Simulation summary

K3RbPd2O4 in Cm by HSE06 (remark: doubtful: it includes the strain energy of another functional's geometry) => ΔH_mix relative to Rb₂PdO₂ (Immm) and K₂PdO₂ (Immm) 4.157 meV atom⁻¹